{"compound": "CdMg3S2Te2", "space_group": "Pm", "system": "-1.5% biaxial strain in the (001) plane", "method": "r2SCAN", "strain energy per atom [meV atom⁻¹]": 3.356, "average in-plane stress (tensile positive) [GPa]": -1.284}
{"compound": "TcRbF6", "space_group": "Fm-3m", "system": "+1% biaxial strain in the (110) plane", "method": "r2SCAN", "strain energy per atom [meV atom⁻¹]": 0.309, "average in-plane stress (tensile positive) [GPa]": 0.176}